LDA on r2SCAN+rVV10 geometries run on t-HfO2 (112) slab in vacuum (P42/nmc, 6 cation layers), hkl relative to a 3.6 Å × 3.6 Å × 5.2 Å cell, unpassivated, symmetry enforced (remark: not checked against measurements; keeps its phase only while its symmetry is held) finished: surface formation energy (mean of both faces) = 1.90 J/m^2, E_rel (reference: bulk monoclinic P21/c) = 833.0 meV per cation, absolute electrostatic potential energy difference between the vacuum regions on either side of the slab = 0.00 eV
r2SCAN meta-GGA run on InGaZnO4 in the amorphous state, H atom (of a hydroxyl; nearest O at 0.993 and 1.77 Å; its O has Ga at 1.87 Å (which has 4 O), In at 2.27 Å (5 O)) at an O vacancy holding two H (charge +2; as one H on metal and a hydroxyl; the missing O was bonded to 3 In and 1 Ga; nearest metals In at 2.1 Å, In at 2.2 Å, Ga at 2.3 Å, In at 2.4 Å and Ga at 3.4 Å) (remark: such values missed their lab check, which had only other elements; a learned potential made the glass) finished: NQCC C_Q for ²H = 0.215 MHz, asymmetry parameter η of the electric field gradient tensor = 0.01